DFT results

We ran HSE06-D3//r²SCAN+rVV10 on BCl<sub>3</sub>/a-HfO<sub>2</sub>, clean amorphous surface (coverage 0.84 per nm², reacted: split into BCl2 (on Hf and O) and Cl (on Hf), 1 B-Cl bond opened) (remark: not checked against measurements; one small patch, and a learned potential made the glass; other products may be lower) and found that its reactive adsorption energy from the gas (negative if exothermic) is -3.53 eV. When N diffusion along the Σ13 (320)[001] symmetric tilt grain boundary in fcc Cu is calculated with DFT (PBEsol) (remark: the same calculation in r2SCAN missed its lab check), the energy of the substitutional N above the most stable state of N there is 0.41 eV and the energy of the interstitial N above the most stable state of N there is 0.00 eV. We ran DFT (r2SCAN) on a Ga atom (bonded to 5 O; to 4 O without the defect; 3.81 Å from the defect) at an O vacancy with one H 2.9 Å away (charge -1; as H on metal; the missing O was bonded to 4 Ga; the metals nearest to the vacant site are Ga at 1.4 Å, Ga at 1.5 Å, Ga at 2.4 Å, Ga at 3.5 Å and Ga at 3.8 Å) in In-Ga-O in the amorphous phase (In:Ga at. ratio 1:5) (remark: not checked against measurements; a learned potential made the glass; metals trap two of the electrons, and in HSE06 such forms are almost never as stable as charge +1; without the cell's charged background, about 0.2 eV higher per unit of positive charge; with the core hole its sign may differ) and found that its initial-state Ga 1s binding-energy shift (relative to its element's mean in the defect-free film) is -0.49 eV and its initial-state Ga 1s binding-energy shift (relative to the same atom without the defect) is -0.29 eV. We ran HISS on a nitrogen dangling bond with three Ga neighbours plus an added F atom, near the interface of Si<sub>3</sub>N<sub>4</sub> grown on the polar faces of GaN (distance from interface 2 1.1 Å, within GaN, (000-1) N-face in contact with Si<sub>3</sub>N<sub>4</sub>) (remark: one site in one model; shallow levels aren't counted; a lower structure may be missing; the passivant doesn't stay bonded at the defect; the defect moves or rebonds away from this site) and found that its stable charge with the Fermi level at the VBM of GaN is 0.00 e and its stable charge with the Fermi level at the CBM of GaN is -2 e. We ran ωB97M-V/SMD//B3LYP-D4 on the aqueous cleavage of the Si-O bond of Si(OSi(OH)3)2F-OSi(OH)3 (a cluster model of SiO2) by OH⁻ (3 additional explicit waters, etchant concentration 1 mol/L, associative mechanism, alternative to the lowest-energy path located) (remark: this method missed its lab check) and found that its Gibbs energy barrier at 25 °C (largest rise from the reactants or any minimum reached first) is 56.6 kJ/mol. We ran rev-vdW-DF2 on an adlayer of iPr-dad on Ni/Si-terminated NiSi(010) (axes b < a < c) (1.73 nm² cell, iPr-dad: 1,4-diisopropyl-1,4-diazabutadiene) (remark: a lone adsorbate has a lower form) and found that its work function (0.6 per nm²) is 4.20 eV and its mean Bader charge per adsorbate (0.6 per nm²) is -2.04 e. When the reaction Ru(EtCp)2* → Ru(cyclo[C(CH2CH3)CCHCHCH])(EtCp)* + H* on Ru(10-15) precovered with 5.9 CO per nm² (in-plane cell area 1.69 nm²) is calculated with harmonic transition-state theory on optB88-vdW//rev-vdW-DF2 (remark: the same calculation in rev-vdW-DF2 missed its lab check on clean surfaces' barriers; an adsorbate's ring lies on the surface, and has nearly left its metal; the barrier may be too low, as DFT didn't follow the whole path; may be too fast, as any rise to the separated fragments isn't counted), the log10 of the forward rate constant in s⁻¹ (200 °C) is 11.6, the log10 of the forward rate constant in s⁻¹ (300 °C) is 11.9 and the log10 of the forward rate constant in s⁻¹ (400 °C) is 12.1. When an N atom (bonded to O and Co) of intact adsorbed Co(CO)3(NO) on adsorbate-free Ir(111) (surface concentration Γ = 0.98 nm⁻²) is calculated with PBEsol ΔSCF on r²SCAN+rVV10 geometries (remark: its lab check passed, but had no case like this; at best metastable, as a reacted form is lower), the core-level N 1s binding energy (from the Fermi level, calibrated to one measured line) is 400.50 eV. We ran rev-vdW-DF2 on MoO<sub>2</sub>Cl<sub>2</sub> adsorbed on the Si-terminated Mo<sub>3</sub>Si(110) surface precovered with 17.7 Si atoms/nm² (in-plane cell area 1.35 nm²) (remark: the surface itself rearranges; the layer rearranges into a higher form than its reference, and a lower one may exist; an adsorbed state may be short-lived; the search may have missed a lower arrangement of the layer) and found that its net Bader charge on the adsorbate is -2.38 e, its work function change on adsorption is 0.32 eV and its highest harmonic wavenumber of the adsorbate is 678 cm-1. When an O atom (bonded to 4 In; 3.51 Å from the defect) at interstitial H (charge -1; as a hydroxyl; nearest metals In at 2.5 Å, In at 2.6 Å, In at 2.7 Å, In at 2.7 Å and In at 3.0 Å) in amorphous oxide with a metal composition of In:Ga:Zn = 10:1:1 is calculated with LAK on r²SCAN geometries (remark: such values missed their lab check; a learned potential made the glass; it may ionize in a larger cell; metals trap two of the electrons, and in HSE06 such forms are almost never as stable as charge +1; includes a lasting rearrangement of the glass), the quadrupole coupling C_Q of ¹⁷O is -2.84 MHz. When the metathesis reaction Sn(CH<sub>3</sub>)<sub>2</sub>Cl<sub>2</sub> + Al(CH<sub>3</sub>)<sub>3</sub> → Sn(CH<sub>3</sub>)<sub>3</sub>Cl + Al(CH<sub>3</sub>)<sub>2</sub>Cl in the gas phase is calculated with transition-state theory with Eckart tunneling on ωB97M-V//ωB97X-D3(BJ) (remark: not checked against measurements; overstated, as the saddle lies below the reactants), the log10 of the rate constant in cm³ molecule⁻¹ s⁻¹ (100 °C, high-pressure limit) is -17.0, the log10 of the rate constant in cm³ molecule⁻¹ s⁻¹ (200 °C, high-pressure limit) is -16.6, the log10 of the rate constant in cm³ molecule⁻¹ s⁻¹ (300 °C, high-pressure limit) is -16.4 and the log10 of the rate constant in cm³ molecule⁻¹ s⁻¹ (400 °C, high-pressure limit) is -16.1. We ran hybrid DFT (HSE06) on Cu<sub>Hf</sub> in hafnium silicate in I4<sub>1</sub>/amd, No. 141 (total magnetic moment 1 μB for q = -2 and 0 μB for q = -3) (remark: such values missed their lab check) and found that its emission width at 0 K (electron capture at charge -2) is 0.54 eV and its emission width at 0 K (hole capture at charge -3) is 0.55 eV. We ran detailed balance with unit sticking on r²SCAN+rVV10//rev-vdW-DF2 on Al(CH<sub>3</sub>)<sub>2</sub>I on η2-CuAl(001), Al/Cu termination, axes chosen so that b < c < a (remark: the same calculation in rev-vdW-DF2 missed its lab check on binding energies) and found that its log10 of the desorption rate constant in s⁻¹ (200 °C) is -1.2, its log10 of the desorption rate constant in s⁻¹ (300 °C) is 2.1 and its log10 of the desorption rate constant in s⁻¹ (400 °C) is 4.4. We ran HSE06 on r²SCAN geometries on a Ga atom (bonded to 5 O; to 4 O without the defect; 3.71 Å from the defect) at interstitial H (charge +1; as a hydroxyl; nearest metals Ga at 2.6 Å, Ga at 2.6 Å, Ga at 2.7 Å, Ga at 3.1 Å and In at 3.3 Å) in In-Ga-O in the amorphous phase (In:Ga at. ratio 1:2) (remark: such values missed their lab check; a learned potential made the glass; includes a lasting rearrangement of the glass) and found that its quadrupole coupling C_Q of ⁷¹Ga is -26.9 MHz. When the reaction NiI2* → NiI2(g) at the added Ni atom (originally bonded to 4 Cl) on NiCl<sub>2</sub>(10-14) with an extra NiCl<sub>2</sub> formula unit (surface area of 1.44 nm² per cell) is calculated with ωB97M-V//r²SCAN+rVV10 (remark: not checked against measurements; a lower magnetic state may exist), the desorption energy of the etch product is 1.43 eV. When the (V<sub>O</sub>–V<sub>Si</sub>) defect complex in zirconium silicate in I4<sub>1</sub>/amd, No. 141 (charge -1, spin 1/2, about C1 symmetry, nucleus: Zr with 8 O at 2.00 to 2.40 Å, 2.15 Å from the atom with the most spin) is calculated with DD-PBE0 on HSE06 geometries (remark: this charge is never the stable one; the isotropic part lacks core polarization), the axial ⁹¹Zr hyperfine coupling b (A∥ = a + 2b) is -1.98 MHz. When a Zn atom (with a share of the trapped electrons; neighbours O at 2.00, 2.08 and 2.24 Å; nearest metal Zn at 2.44 Å; 1.53 Å from the defect) at an O vacancy (charge 0; the missing O was bonded to 3 Zn; nearest metals Zn at 1.5 Å, Zn at 1.7 Å, Zn at 1.7 Å, Zn at 2.9 Å and Zn at 3.2 Å) in In-Zn-O in the amorphous phase (In:Zn at. ratio 1:2) is calculated with HSE06 ΔSCF on r²SCAN geometries (remark: not checked against measurements; a learned potential made the glass), the core-level Zn 2p binding-energy shift (relative to its element's mean in the defect-free film) is 0.31 eV. When an O atom (bonded to 4 In; 3.98 Å from the defect) at interstitial H (charge -1; as a hydroxyl; nearest metals Ga at 2.3 Å, Ga at 2.6 Å, In at 2.6 Å, In at 2.9 Å and Ga at 3.1 Å) in amorphous In-Ga oxide (In:Ga = 1:1) is calculated with LAK on r²SCAN geometries (remark: such values missed their lab check; a learned potential made the glass; metals trap two of the electrons, and in HSE06 such forms are almost never as stable as charge +1; includes a lasting rearrangement of the glass; the sign means little, as η is near 1), the quadrupole coupling C_Q of ¹⁷O is -1.45 MHz. We ran DFT (r2SCAN) on an In atom (bonded to 5 O; 3.99 Å from the defect) at interstitial H (charge +1; as a hydroxyl; nearest metals Zn at 2.4 Å, In at 2.5 Å, In at 2.6 Å, In at 2.7 Å and Zn at 2.8 Å) in In-Zn-O in the amorphous phase (In:Zn at. ratio 2:1) (remark: not checked against measurements; a learned potential made the glass; without the cell's charged background, about 0.2 eV higher per unit of positive charge; with the core hole its sign may differ) and found that its initial-state In 1s binding-energy shift (relative to its element's mean in the defect-free film) is -0.22 eV and its initial-state In 1s binding-energy shift (relative to the same atom without the defect) is 0.04 eV. When the (In<sub>Ga</sub>–Si<sub>Ga</sub>) defect complex in wurtzite gallium nitride (charge +1, C1 symmetry, atom: the defect's Si, with 4 N as neighbours) is calculated with DFT (r2SCAN), the on-site force constant (stiffest axis, with all other atoms held) is 31.9 eV/Å², the on-site force constant (middle axis, with all other atoms held) is 30.5 eV/Å² and the on-site force constant (softest axis, with all other atoms held) is 28.5 eV/Å². When Cu<sub>Ge</sub> in rutile germania in P4<sub>2</sub>/mnm, No. 136 (total magnetic moment 2 μB for q = -1 and 1 μB for q = -2) is calculated with hybrid DFT (HSE06) (remark: such values missed their lab check), the relaxation energy (charge -1, from the geometry of charge -2) is 0.85 eV, the Huang Rhys factor (charge -1, from the geometry of charge -2) is 12, the effective phonon energy (charge -1, along the -1/-2 configuration coordinate) is 62 meV, the relaxation energy (charge -2, from the geometry of charge -1) is 0.88 eV, the Huang Rhys factor (charge -2, from the geometry of charge -1) is 12 and the effective phonon energy (charge -2, along the -1/-2 configuration coordinate) is 63 meV. When Ge on Mo's site in amorphous Mo2C (mean over sites) is calculated with DFT (r2SCAN) (remark: not checked against measurements; a learned potential made the glass), the substitution energy (against bulk Ge and bulk Mo) is 0.50 eV. When the aqueous cleavage of the Si-Si bond of Si(OH)F-Si on an edge of a ten-atom silicon cage capped with H, as on a (100) face (a cluster model of silicon), by F⁻ with NH<sub>4</sub>⁺ (3 additional explicit water molecules, 1 M preassociated etchant, associative pathway) is calculated with ωB97M-V/SMD//B3LYP-D4 (remark: this method missed its lab check; in ωB97M-V/SMD it lies below a neighboring minimum, so is no barrier from that side), the Gibbs energy of the first transition state relative to the separated reactants (Si-F forms, 25 °C) is 12.8 kJ/mol. We ran optB88-vdW on rev-vdW-DF2 geometries on an ordered monolayer of the alkyne C10H18 (R-C≡CH → RCC* + ½ H2, R = octyl) on bare Rh(111) (4.02 molecules per nm², 1 per cell) (remark: this kind of calculation missed its lab check; such changes were mostly too negative; noisy by about 0.05 eV) and found that its change in work function on coating is -1.45 eV. We ran RPBE on Cu_5 on θ-TaN(0001) terminated by 1 ML NH at the next N sites (unreacted on the surface) (remark: the same calculation in r2SCAN+rVV10 missed its lab check; another search's cluster is lower in this method; rests on an intact structure that is metastable against reacting with the surface; an idealized termination; the flat form isn't level) and found that its energy of the heaped or upright form less the flat-lying form is -1.57 eV. We ran RPBE//r²SCAN+rVV10 on the reaction GeH3SiH3(g) → GeH2SiH3* + H* (dissociative adsorption) at neighbouring atoms of two dimers in one row (bare Si and bare Si) on otherwise H-covered Si(001)-2×1 (2.36 nm² cell) (remark: r2SCAN+rVV10 missed its lab check on barriers) and found that its activation barrier (from the adsorbed state) is -0.09 eV, its transition-state energy (relative to the separated reactants) is 0.01 eV, its reverse barrier is 2.08 eV and its overall barrier (largest rise from any state to a later one) is 0.10 eV. We ran RPBE on r²SCAN+rVV10 geometries on a shorted capacitor of tetragonal (P42/nmc) ZrO2 (100) between O-ended RuO2(100) electrodes (8 cation planes thick, clamped to the polar phase's lattice, pseudocubic indices, fourfold axis in the plane along the polar phase's long axis, rutile RuO2 strained to fit the film, single domain) (remark: the same calculation in HSE06 missed its lab check; an electrode reconstructed; an interface reacted; sensitive to spin) and found that its electron barrier (mean of both interfaces) is 2.34 eV and its hole barrier (mean of both interfaces) is 1.76 eV. When the aqueous etch step in which water, assisted by H<sub>3</sub>PO<sub>4</sub>, cleaves the Si-Si bond of the Si cluster model Si(SiH<sub>3</sub>)<sub>3</sub>-SiH<sub>3</sub> (explicit solvation by 3 further H2O, 1 mol dm⁻³ etchant, by an associative mechanism) is calculated with ωB97M-V/C-PCM//B3LYP-D4 (remark: this method missed its lab check), the Gibbs energy of the reactant complex relative to the separated reactants (25 °C) is 33.2 kJ/mol, the Gibbs energy of the first intermediate relative to the separated reactants (adduct, 25 °C) is 170.5 kJ/mol, the Gibbs energy of the second transition state relative to the separated reactants (Si-Si breaks, 25 °C) is 189.0 kJ/mol, the Gibbs energy of the second intermediate relative to the separated reactants (with the bond broken and a new group on the center, 25 °C) is 171.3 kJ/mol and the Gibbs energy of the product complex relative to the separated reactants (25 °C) is -1.9 kJ/mol. When Cr<sub>Al</sub> in wurtzite aluminum nitride in P6<sub>3</sub>mc, No. 186 (total magnetic moment 2 μB for q = +1 and 3 μB for q = 0) is calculated with HSE06 + one-dimensional multiphonon theory (remark: the carrier changes its orbital on the way; other routes probably dominate; such values missed their lab check badly, and real capture can be far faster), the direct multiphonon capture cross-section at 300 K (hole capture at charge 0) is 1.7e-23 cm², the direct multiphonon capture cross-section at 150 K (hole capture at charge 0) is 1.3e-23 cm², the direct multiphonon capture cross-section at 450 K (hole capture at charge 0) is 4.1e-23 cm², the direct multiphonon capture coefficient at 300 K (hole capture at charge 0) is 1.6e-16 cm³/s and the activation energy of the capture cross-section near 300 K (hole capture at charge 0) is 0.04 eV. When solid Sc(C5HMe4)3 (C5HMe4 has SMILES Cc1c(C)c(C)[cH-]c1C) (molecular solid in R-3, primitive cell of 2 formula units, assumed to pack like the corresponding lutetium compound) is calculated with rev-vdW-DF2 (remark: this method missed its lab check on differences between like compounds), the change in zero-point energy on sublimation is -4.7 kJ/mol. When interstitial O in amorphous In-Ga-Zn-O with an In:Ga:Zn atomic ratio of 1:3:2 (mean over 3 sites with 1 In + 1 Ga + 1 Zn around the defect's anion) is calculated with hybrid DFT (HSE06) (remark: a learned potential made the glass; not checked against measurements; it may sooner change its charge at some sites; a lower hop is often missed), the lowest single-hop barrier (charge -2, the spare oxide ion moves on) is 1.01 eV. When the aqueous oxidation of the Si-Ge bond of SiH(GeH3)2-GeH3 (a cluster model of SiGe) by H2O2 with HCl (3 further explicit waters, etchant at 1 mol/L, its parts already together, one-step oxidation) is calculated with ωB97M-V/SMD//B3LYP-D4 (remark: this method missed its lab check), the electronic energy of the reactant complex relative to the separated reactants is -26.1 kJ/mol, the electronic energy of the transition state relative to the separated reactants (Si-O forms, Ge-O forms, Si-Ge breaks, O-O breaks and 2 H transfers) is 89.4 kJ/mol and the electronic energy of the product complex relative to the separated reactants is -450.5 kJ/mol.